Calculated properties

Calculations on Zr3SiC2 (P63/mmc, hexagonal) with DFT (r2SCAN) yield a bulk modulus of 175 GPa. With r2SCAN+U+rVV10, we obtain for ZnMnCl4 (R-3m) a formation energy of -1.48 eV/atom. Calculations on a (121)-oriented calcium metaplumbate surface (Pnma, orthorhombic) with DFT (r2SCAN) yield an ionization potential of 6.54 eV. Calculations on MgAlH5 (C2221) with DFT (r2SCAN) yield a bulk modulus of 51 GPa. With DFT (PBEsol), we obtain for Hf3Co (Cmcm, orthorhombic) a bulk modulus of 120 GPa. Calculations on a (010)-oriented Ti2FeRu2Rh3B2 surface (Pbam, orthorhombic) with DFT (r2SCAN) yield a surface energy of 2.57 J/m2. With vdW-DF3-opt2, we obtain for PbSnS2 (Pmc21, orthorhombic) a volume of 25.2 Å³/atom. Calculations on a (10-1)-oriented KMgSbTe3 surface (P21/m, monoclinic) with r2SCAN+rVV10 yield a surface energy of 0.27 J/m2. Calculations on tungsten-site zirconium in tungstic oxide (Pbcm, orthorhombic) with the study of a defect (r2SCAN, along one configuration coordinate) yield a width of the defect's emission band at half its height, at 300 K of 0.67 eV and a defect's Huang-Rhys factor of 19.5. Calculations on Y4Al2O9 (P21/c) with hybrid DFT (HSE06) yield a magnetic moment of 0.00 μB/atom. Calculations on a (102)-oriented Ag2ZnSiTe4 surface (I-42m, tetragonal) with r2SCAN+rVV10 yield a surface energy of 0.40 J/m2. Calculations on Ba3CuZn3 (C2/m, monoclinic) with r2SCAN+rVV10 yield a density of 5.35 g/cm³, an energy above competing phases of 50 meV/atom, a cohesive energy of 2.38 eV/atom and a states at Fermi level of 0.72 per eV per atom.